amorphous SiO₂ surface with an OH density of 4.1 nm⁻², reaction O-[C4H12NSi]* + Ti(NMe2)4 → O-Ti(NMe2)3* + [C4H12NSi]NMe2 (Ti(NMe2)4 = tetrakis(dimethylamido)titanium) at a full inhibitor layer of bis(dimethylamino)dimethylsilane (bound by SiMe2(NMe2)2 + H* → SiC4H12N* + C2H7N; 2.1 per nm²), 1.45 nm² cell, gas at 10 Pa by transition-state theory on HSE06-D3(BJ)//r2SCAN+rVV10 (remark: not checked against measurements; an unconfirmed saddle; one patch of a glass that a learned potential made; the slab has a lower form; with estimated vibrations) => log10 of the net rate per site in s⁻¹ at 150 °C, ignoring competing reactions -25.1, log10 of the net rate per site in s⁻¹ at 250 °C, ignoring competing reactions -21.1, log10 of the net rate per site in s⁻¹ at 350 °C, ignoring competing reactions -18.2
amorphous Si₃N₄, surface groups: 4.3 NH₂/nm² + 4.3 NH/nm², reaction N-H* + Ru(EtCp)2 → N-Ru(EtCp)* + EtCpH (Ru(EtCp)2 = bis(ethylcyclopentadienyl)ruthenium) at a full inhibitor layer of butanal (bound by butanal → C4H8O*; 0.9 per nm²), 1.16 nm² cell, gas at 10 Pa by transition-state theory on ωB97M-V//r2SCAN+rVV10 (remark: not checked against measurements; its edge-sharing tetrahedra may be unusually reactive; one patch of a glass that a learned potential made; the slab has a lower form; with estimated vibrations) => log10 of the net rate per site in s⁻¹ at 150 °C, ignoring competing reactions -22.7, log10 of the net rate per site in s⁻¹ at 250 °C, ignoring competing reactions -18.6, log10 of the net rate per site in s⁻¹ at 350 °C, ignoring competing reactions -15.8
clean Cu(111) surface, reaction [C4H4N]* + Hf(NMe2)4 → NMe2* + [C4H4N]Hf(NMe2)3* (Hf(NMe2)4 = tetrakis(dimethylamido)hafnium) at a full inhibitor layer of pyrrole (bound by pyrrole → C4H4N* + ½ H2; 4.0 per nm²), less one molecule per cell,, 1.48 nm² cell, gas at 10 Pa by transition-state theory on r2SCAN+rVV10 (remark: not checked against measurements; the product can fall back, so it assumes a further step that takes 1 s; with estimated vibrations) => log10 of the net rate per site in s⁻¹ at 150 °C, ignoring competing reactions -3.1, log10 of the net rate per site in s⁻¹ at 250 °C, ignoring competing reactions -6.0, log10 of the net rate per site in s⁻¹ at 350 °C, ignoring competing reactions -8.0
clean TiN(100), reaction HfCp(NMe2)3 → C11H22HfN3* + H* (by C-H scission, with the H going to the surface's N; HfCp(NMe2)3 = (cyclopentadienyl)tris(dimethylamido)hafnium), 1.16 nm² cell, gas at 10 Pa by transition-state theory on rev-vdW-DF2//r2SCAN+rVV10 (remark: this method missed its lab check on sticking probabilities; crowded by its periodic images; the product can fall back, so it assumes a further step that takes 1 s; with estimated vibrations) => log10 of the net rate per site in s⁻¹ at 150 °C, ignoring competing reactions -13.2, log10 of the net rate per site in s⁻¹ at 250 °C, ignoring competing reactions -14.4, log10 of the net rate per site in s⁻¹ at 350 °C, ignoring competing reactions -15.3, log10 of the net rate per site in s⁻¹ at 450 °C, ignoring competing reactions -15.9
clean Ru(0001) surface, reaction [C5H7O2]* + HfCp2Cl2 → Cl* + [C5H7O2]Hf(C5H5)2Cl* (HfCp2Cl2 = dichlorobis(cyclopentadienyl)hafnium) at a full inhibitor layer of acetylacetone (enol) (bound by Hacac → C5H7O2* + ½ H2; 2.5 per nm²), 1.57 nm² cell, gas at 10 Pa by transition-state theory on optB88-vdW//r2SCAN+rVV10 (remark: not checked against measurements; an unconfirmed saddle; the product can fall back, so it assumes a further step that takes 1 s; with estimated vibrations) => log10 of the net rate per site in s⁻¹ at 150 °C, ignoring competing reactions -1.5, log10 of the net rate per site in s⁻¹ at 250 °C, ignoring competing reactions -2.2, log10 of the net rate per site in s⁻¹ at 350 °C, ignoring competing reactions -4.1
amorphous Al₂O₃ surface with an OH density of 7.2 nm⁻², reaction O-H* + hexyne → O-(hexyne·H)* (hexyne = 3-hexyne), 1.11 nm² cell, gas at 10 Pa by transition-state theory on r2SCAN+rVV10 (remark: this method missed its lab check on sticking probabilities; a lower path may exist; includes a surface proton's move; one patch of a glass that a learned potential made; the product can fall back, so it assumes a further step that takes 1 s; the slab has a lower form) => log10 of the net rate per site in s⁻¹ at 150 °C, ignoring competing reactions -12.0, log10 of the net rate per site in s⁻¹ at 250 °C, ignoring competing reactions -10.2, log10 of the net rate per site in s⁻¹ at 350 °C, ignoring competing reactions -10.6, log10 of the net rate per site in s⁻¹ at 450 °C, ignoring competing reactions -11.2
amorphous HfO₂ surface with an OH density of 6.7 nm⁻², reaction O-H* + MoO2Cl2 → O-MoO2Cl* + HCl at a full inhibitor layer of acetylacetone (enol) (bound by Hacac + OH* → C5H7O2* + H2O; 3.3 per nm²), 1.19 nm² cell, gas at 10 Pa by transition-state theory on rev-vdW-DF2//r2SCAN+rVV10 (remark: not checked against measurements; from a constrained structure, not a true saddle; one patch of a glass that a learned potential made; with estimated vibrations) => log10 of the net rate per site in s⁻¹ at 250 °C, ignoring competing reactions -5.5, log10 of the net rate per site in s⁻¹ at 400 °C, ignoring competing reactions -4.5, log10 of the net rate per site in s⁻¹ at 550 °C, ignoring competing reactions -3.8
clean W(110) surface, reaction Ru(EtCp)2 → C14H17Ru* + H* (by C-H scission; Ru(EtCp)2 = bis(ethylcyclopentadienyl)ruthenium) at a full inhibitor layer of 3-hexyne (bound by hexyne → C6H9* + ½ H2; 3.4 per nm²), less one molecule per cell,, 1.48 nm² cell, gas at 10 Pa by transition-state theory on rev-vdW-DF2//r2SCAN+rVV10 (remark: not checked against measurements; assumes that the H is carried off; with estimated vibrations) => log10 of the net rate per site in s⁻¹ at 150 °C, ignoring competing reactions -2.5, log10 of the net rate per site in s⁻¹ at 250 °C, ignoring competing reactions -2.4, log10 of the net rate per site in s⁻¹ at 350 °C, ignoring competing reactions -2.3